Calculated properties

r2SCAN+rVV10 predicts that C8H18Cd2Cl4N2O6 (P21/c) has a nearest neighbours (Cd–Cl) of 2.55 Å.

DFT-r2SCAN gives Mg2VNi3Sb3 (Cc) a nearest neighbours (V–Ni) of 2.39 Å, a nearest neighbours (Ni–Sb) of 2.50 Å and a nearest neighbours (Mg–Ni) of 2.62 Å.

DFT-r2SCAN gives tetragonal SrPt2GaAl (I-4m2) a nearest neighbours (Pt–Al) of 2.53 Å, a nearest neighbours (Pt–Ga) of 2.53 Å and a nearest neighbours (Sr–Pt) of 3.30 Å.

DFT-r2SCAN predicts that trigonal K3Bi2PaO9 (P-3m1) has a nearest neighbours (Bi–O) of 2.10 Å, a nearest neighbours (Pa–O) of 2.15 Å and a nearest neighbours (K–O) of 2.94 Å.

DFT-r2SCAN gives orthorhombic Fe6RhPd (Cmmm) a nearest neighbours (Fe–Rh) of 2.53 Å, a nearest neighbours (Fe–Fe) of 2.54 Å and a nearest neighbours (Fe–Pd) of 2.55 Å.

r2SCAN+rVV10 gives rhombohedral Pt2Te2Se (R-3m) a nearest neighbours (Pt–Te) of 2.59 Å and a nearest neighbours (Pt–Se) of 2.60 Å.

DFT-r2SCAN predicts that tetragonal YSc3Ag4 (P4/mmm) has a nearest neighbours (Sc–Ag) of 2.93 Å and a nearest neighbours (Y–Ag) of 3.15 Å.

DFT-r2SCAN predicts that C15 LaMg2 (Fd-3m) has a nearest neighbours (Mg–Mg) of 3.11 Å and a nearest neighbours (La–Mg) of 3.64 Å.

r2SCAN+rVV10 gives Cs2KGdCl6 (Fm-3m) a nearest neighbours (Gd–Cl) of 2.64 Å, a nearest neighbours (K–Cl) of 2.92 Å and a nearest neighbours (Cs–Cl) of 3.94 Å.

DFT-r2SCAN gives orthorhombic Y2RuGe (Amm2) a nearest neighbours (Ru–Ge) of 2.53 Å and a nearest neighbours (Y–Ru) of 2.91 Å.

r2SCAN+rVV10 predicts that triclinic Tl3(SeH)4 (P-1) has a nearest neighbours (H–Se) of 1.47 Å and a nearest neighbours (Tl–Se) of 2.90 Å.

DFT-r2SCAN predicts that orthorhombic BaP6N12H4 (Fmm2) has a nearest neighbours (N–H) of 1.02 Å, a nearest neighbours (P–N) of 1.59 Å and a nearest neighbours (Ba–N) of 2.81 Å.